Formula & Symmetry & Case & Theory & Remark & Result \\
\hline
alpha-quartz SiO2 & P3221 & Al on Si's site next to C on Si's site, charge -1, atom: Al with 4 O at 1.73 to 1.77 Å, part of the defect & HSE06 ΔSCF on r2SCAN geometries & such values missed their lab check, which had only other elements & ΔE$_{B}$(Al 2p) relative to Al_Si (q = -1) 0.45 eV \\
reduced-density amorphous InGaZnO$_{4}$ (ρ = 5.24 g cm⁻³) & - & O atom (bonded to 3 In; 3.62 Å from the defect) at interstitial H (charge -1; as H on metal; nearest metals In at 1.9 Å, In at 2.1 Å, Ga at 3.1 Å, Ga at 3.1 Å and Zn at 3.4 Å) & DFT-r2SCAN & such values missed their lab check; a learned potential made the glass; usually not the lowest form at this charge & electric quadrupole coupling constant C_Q of the O-17 nucleus 5.17 MHz; quadrupole asymmetry parameter η 0.58 \\
Al(CH$_{3}$)$_{2}$F(ads) → Al(CH$_{3}$)F(ads) + CH$_{3}$(ads) on Mo(111) & - & - & rev-vdW-DF2 & this method missed its lab check; the saddle has no imaginary mode on a rigid slab & activation energy from the adsorbed reactant 0.49 eV; apparent activation energy relative to the gas-phase reactant -2.54 eV \\
one C atom filling a monovacancy 0.3 Å beneath the Ru(10$\bar{1}$1) surface & - & relaxed C position: off-site & BEEF-vdW on rescaled rev-vdW-DF2 geometries & the same calculation in rev-vdW-DF2 missed its lab check on pure metals & substitution energy of C for Ru (C referenced to gas-phase CH$_{4}$ minus 2 H$_{2}$, Ru to solid Ru) 2.36 eV; solute segregation energy (zero at the corresponding site 4.4 Å deep, negative where this site is more stable) -2.17 eV \\
a-Si$_{3}$N$_{4}$ with an areal density of 4.3 per nm² for NH$_{2}$ and 4.3 per nm² for NH & - & reaction [C6H4N3]* + Mo(CO)6 → [C6H4N3]Mo(CO)5* + CO at a full inhibitor layer of benzotriazole (bound by benzotriazole + NH2* → C6H4N3* + NH3; 3.4 per nm²), slab cell with a surface area of 1.16 nm² & rev-vdW-DF2//r2SCAN+rVV10 & not checked against measurements; its edge-sharing tetrahedra may be unusually reactive; one patch of a glass that a learned potential made; other bonds change too; the slab has a lower form & transition-state energy relative to the separated reactants 1.31 eV; transition-state energy relative to the adsorbed state 1.81 eV; E(adsorbed products) − E(separated reactants) 0.79 eV; reaction energy to the fully separated products, referenced to the separated reactants 0.79 eV \\
the gas-phase dissociative electron attachment e⁻ + SiCl3(OMe) → SiCl2(OMe)⁻ + Cl & - & - & PBE0-D3(BJ)//ωB97X-D3(BJ) & not checked against measurements & thermochemical reaction threshold ΔE(0 K) 2.26 eV \\
monoclinic HfO$_{2}$ & P2$_{1}$/c, monoclinic & O interstitial next to a substitutional Ti impurity at the Hf site, q = +2, point group C1 & HSE06 at r2SCAN's lattice & - & average distance between the defect O atom and 2 neighboring O atoms 1.428 angstrom \\
Ge(100)-(2×1) with 0.5 ML OH and 0.5 ML H, one of each per dimer, every OH on the same side of the dimer row & - & reaction O-H* + BCl3 → O-BCl2* + HCl (first ligand exchange), lateral cell area of 1.28 nm² & r2SCAN+rVV10 & this method missed its lab check on barriers & forward reaction barrier from the adsorbed state 0.95 eV; transition-state energy relative to the separated reactants -0.50 eV; activation energy of the reverse reaction starting from the adsorbed products 0.55 eV \\
aqueous half-reaction [Sn(OH)(H2O)5]³⁺ + 2 e⁻ ⇌ [Sn(OH)(H2O)3]⁺ + 2 H2O & - & - & PBE0-D3(BJ)/SMD//B3LYP-D4 with no outer waters and a literature proton hydration energy & the same calculation in ωB97M-V/SMD missed its lab check; the method's mean absolute error on like measurements is 0.38 V & standard reduction potential vs. SHE 0.95 V \\
vitreous Ta$_{2}$O$_{5}$ & - & reaction Ta-O + HF → Ta-F + H-O of one molecule with one Ta-O bond, one representative site, d(Ta–O) = 1.84 Å, ∠Ta–O–Ta = 145°, attacked Ta bound to 6 O, leaving O to 2 Ta & PBE0-D3(BJ) on r2SCAN+rVV10 geometries & the same calculation in r2SCAN+rVV10 missed its lab check on reaction energies; a learned potential made the glass; other bonds change too; the search is unsure in glasses with a metal; the attacked bond doesn't fully break & overall reaction energy from the free gas molecule and guest-free glass to the product (negative if downhill) 0.20 eV \\
one Y atom on free-standing pristine monolayer InSe & - & - & HSE06+rVV10 on r2SCAN+rVV10 geometries & the same calculation in r2SCAN+rVV10 missed its lab check; may not be converged; a lower state that displaces an atom of the sheet isn't counted & E$_{sheet}$ + E$_{free}$ atom − E$_{sheet}$+atom at the most stable site 4.03 eV \\
2H-AlN & - & vacant N site next to a substitutional C impurity at the N site, charge +3, spin 1/2, about Cs symmetry, nucleus: N with 4 Al at 1.81 to 1.92 Å, 3.05 Å from the atom with the most spin, mean of 2 alike & PBEsol on HSE06 geometries & - & isotropic part of the nitrogen-14 hyperfine tensor 0.43 MHz; nitrogen-14 anisotropic hyperfine parameter (A∥ − a)/2 1.00 MHz; quadrupolar coupling constant C$_{Q}$ for nitrogen-14 -0.38 MHz; Voronoi spin population of the atom 0.016 electrons \\
nitrogen-on-oxygen substitutional defect in amorphous indium-gallium-zinc oxide (In:Ga:Zn molar ratio of 1:2:1) & - & site-averaged & DFT-HSE06 & a learned potential made the glass; not checked against measurements, and a related check on crystals missed; a single hole may be bound too weakly & effective electron correlation energy (U) 0.06 eV \\
subsurface interstitial F under the Al-terminated γ-TiAl(110) surface & - & indices of the four-atom cell, 1.5 F atoms/nm², most stable site 2.15 to 5 Å deep & r2SCAN+rVV10 on rescaled rev-vdW-DF2 geometries & the same calculation in rev-vdW-DF2 missed its lab check on pure metals; the slab may have a lower magnetic state & formation energy of absorbed fluorine from HF(g) with ½ H$_{2}$(g) as byproduct (negative means exothermic) 0.85 eV; ΔE relative to on-surface F 2.46 eV \\
Hf1 O4 Zr1 & Pc, monoclinic & zirconium–oxygen divacancy, polar orthorhombic phase, Hf and Zr in alternate (001) planes, charge -3, spin 1/2, on the O site with 1 Hf and 2 Zr at a mean 2.11 Å, about C1 symmetry, nucleus: Hf with 7 O at 2.04 to 2.25 Å, 6.07 Å from the atom with the most spin & DFT-HSE06 & - & Voronoi spin population of the atom 0.002 electrons; d-projected spin magnetization within the atom's PAW sphere 0.001 electrons \\
gas-phase reaction MoCl5(NHMe2) → MoCl5 + HNMe2 & - & - & a collision-limit estimate on PBE0-D3(BJ) & not checked against measurements & upper bound on log10(k∞/s⁻¹) at 200 °C 6.7; upper bound on log10(k∞/s⁻¹) at 300 °C 8.8; upper bound on log10(k∞/s⁻¹) at 400 °C 10.3 \\
In-Ga-O in the amorphous phase (In:Ga at. ratio 1:2) & - & Ga atom (neighbours O at 1.81, 1.82 and 1.91 Å; nearest metal Ga at 3.18 Å; 1.68 Å from the defect) with the most spin in its sphere at an O vacancy (charge +1; the missing O was bonded to 2 In and 1 Ga; nearest metals Ga at 1.7 Å, In at 2.0 Å, In at 2.3 Å, Ga at 3.4 Å and Ga at 3.4 Å) & DFT-r2SCAN & a learned potential made the glass; this form is never the stable one in HSE06 & s-orbital spin population in the atom's PAW sphere 0.069 electrons; p-projected spin density integrated over the atomic PAW sphere 0.087 electrons; local d spin magnetization in the PAW sphere 0.009 electrons \\
GaEt3 adsorbed on Si(100)-(2×1), with one F on each dimer atom & - & adsorbed as the whole molecule, 0.85 per square nanometre & r2SCAN+rVV10 & not checked against measurements; at best metastable, as a reacted form is lower in r2SCAN+rVV10 & E$_{slab}$+ads − E$_{slab}$ − E$_{ads}$,free -0.63 eV \\
gas-phase reaction Cu(OEt) → CuH + MeCHO & - & - & r2SCAN-D4//PBE0-D3(BJ) & not checked against measurements & single-step barrier height in enthalpy at 298 K 97.4 kJ/mol \\
Ga-substituted Al$_{0.75}$Sc$_{0.25}$N in the layered hexagonal phase, kept flat, with Ga at 8.33% cation-site occupancy & - & epitaxial constraint: wurtzite-phase (0001), biaxial strain +2%, single quasirandom configuration, Al$_{32}$Sc$_{12}$Ga$_{4}$N$_{48}$ & r2SCAN+rVV10 & - & Q$_{Bader}$(Al), mean 2.52 e; Q$_{Bader}$(Ga), mean 1.71 e; Q$_{Bader}$(Sc), mean 1.87 e; Q$_{Bader}$(N), mean -2.29 e \\
H-transfer step from adsorbed CH$_{3}$NC(CH$_{3}$)NCH$_{2}$ to the Ir(111) surface, CH$_{3}$NC(CH$_{3}$)NCH$_{2}$* → CH$_{3}$NC(CH$_{3}$)NCH* + H* & - & - & r2SCAN+rVV10//rev-vdW-DF2 & the same calculation in rev-vdW-DF2 missed its lab check & activation energy from the adsorbed reactant 0.76 eV; apparent activation energy relative to the gas-phase reactant -3.01 eV \\
formation of Si(OH)$_{4}$ and Al(OH)$_{2}$(NH$_{2}$)(H$_{2}$O) from NH$_{3}$ and Si(OH)$_{3}$(OAl(OH)$_{2}$(H$_{2}$O)) in an aqueous medium & - & non-ionized species at 1 mol·L⁻¹ in pure water, solvent not modeled explicitly & ωB97M-V/C-PCM//B3LYP-D4 & checked against only a few measurements & Δ$_{r}$G(25 °C) -2.2 kJ/mol \\
oxidative addition CoCl$_{2}$(g) + HCl(g) → CoHCl$_{3}$(g) & - & - & ωB97M-V//ωB97X-D3(BJ) & spin-contaminated & Eckart tunneling factor at the highest transition state (100 °C, doublet path) 1; Eckart tunneling factor at the highest transition state (200 °C, doublet path) 1; Eckart tunneling factor at the highest transition state (300 °C, doublet path) 1; Eckart tunneling factor at the highest transition state (400 °C, doublet path) 1 \\
an adatom of Si on free-standing monolayer h-BN & - & - & dielectric-dependent range-separated hybrid r2SCAN & such values missed their lab check & trap level E$_{t}$ − E$_{v}$ (1+/0) 2.44 eV; vacuum-referenced (+1/0) charge transition level -5.41 eV; trap level E$_{t}$ − E$_{v}$ (0/1-) 6.09 eV; vacuum-referenced (0/-1) charge transition level -1.75 eV \\
gas-phase dissociative ionization e⁻ + NiF(dmap) → Ni(dmap)⁺ + F + 2 e⁻ & - & dmap: 1-dimethylamino-2-propoxo & ωB97M-V//ωB97X-D3(BJ) & not checked against measurements & thermochemical reaction threshold ΔE(0 K) 11.71 eV \\
gas-phase reaction Ni(CH2CHCH2)2 → Ni + CH2CHCH2CH2CHCH2 & - & - & r2SCAN-D4//PBE0-D3(BJ) & not checked against measurements; a ground state's spin is unsure & enthalpy of reaction at 298 K 356.0 kJ/mol \\
OH/H-terminated Si$_{0.5}$Ge$_{0.5}$(100) (OH on Si and H on Ge in each dimer, alternating sides of the row) & - & etch step (*Ge)(*GeH)(*Si)Si(OH) + HBr(g) → (*Ge)(*GeH)SiBr(OH) + *SiH (HBr breaking the Si-Si back bond), initial d(Si–O) = 1.66 Å, d(Si–Si) = 2.36 Å, d(Si–Ge) = 2.40 and 2.47 Å at the reacting Si, 2.36 Å bond cleaved, 1.22 nm² supercell & HSE06-D3(BJ)//r2SCAN+rVV10 with a ωB97M-V cluster correction & not checked against measurements; one random arrangement of the alloy; other bonds change too & ΔE (separated reactants → product) -0.71 eV \\
bare W(110) surface & - & reaction Hf(NMe2)4 → C8H23HfN4* + H* (by C-H scission; Hf(NMe2)4 = tetrakis(dimethylamido)hafnium) at a full inhibitor layer of butylamine (bound by BuNH2 → C4H10N* + ½ H2; 6.1 per nm²), slab cell with a surface area of 1.48 nm² & r2SCAN+rVV10 & not checked against measurements; from a constrained structure, not a true saddle; the inhibitors move aside, over an unknown barrier & transition-state energy relative to the separated reactants 6.23 eV; transition-state energy relative to the adsorbed state 6.84 eV; transition-state energy difference between the inhibited and uninhibited surfaces (inhibited − uninhibited, each at its best site) 9.85 eV \\
Al3 C4 Y5 & P4/mbm, tetragonal & r²SCAN geometry & r2SCAN + Boltzmann transport with a constant mean free path & not checked against measurements & transverse orbital magnetoresistance ratio averaged over three axes for field times mean free path of 100 T nm 1.4 %; transverse orbital magnetoresistance ratio averaged over three axes for field times mean free path of 1000 T nm 39 %; longitudinal orbital MR ratio [ρ(B) − ρ(0)]/ρ(0) at Bℓ = 100 T nm, three-axis mean 0.41 %; longitudinal orbital MR ratio [ρ(B) − ρ(0)]/ρ(0) at Bℓ = 1000 T nm, three-axis mean 8.0 % \\
the aqueous cleavage of the Si-N bond of Si(NH2)-NH at a corner of the cage Si4(NH)6, whose other corners bear H (a cluster model of silicon nitride) by H3PO4 & - & 3 further explicit waters, etchant at 1 mol/L, direct path with no adduct & LC-ωPBE-D3(BJ)/SMD//B3LYP-D4 & this method missed its lab check & G$_{rel}$ of the reactant complex (RC) at 25 °C, with the infinitely separated reactants set to zero -18.1 kJ/mol; transition-state free energy relative to infinitely separated reactants at 25 °C (Si–O bond forms as Si–N bond breaks) -0.7 kJ/mol; relative Gibbs energy of the post-reaction complex (25 °C, separated reactants as zero) -148.2 kJ/mol \\
Mo1 Si2 & I4/mmm, tetragonal & C11b structure, (011)[100] shear, all other stress components relaxed & DFT-r2SCAN & - & frequency of the softest non-translational phonon mode in a small supercell under 10.5% shear strain (negative values denote imaginary modes) 4.63 THz; frequency of the softest non-translational phonon mode in a small supercell under 14% shear strain (negative values denote imaginary modes) 3.38 THz \\
Ge–H bond cleavage in the germanium cluster model GeH$_{2}$(GeH$_{3}$)-H by OH⁻ in aqueous solution & - & direct reaction in 1 M etchant without forming an adduct, 3 extra explicit solvent waters & ωB97M-V/SMD//B3LYP-D4 & this method missed its lab check; rough, as its top isn't a saddle; ωB97M-V's barriers for Ge and SiGe are far above those from measured etch rates & ΔG‡ at 25 °C (maximum rise in G from the reactants or any prior minimum) 124.3 kJ/mol; log₁₀(k$_{TST}$/s⁻¹) per bond (25 °C, [etchant] = 1 M) -9.0; log_10 of the per-bond second-order Eyring rate constant (M⁻¹ s⁻¹) at 25 °C in the dilute limit -9.0 \\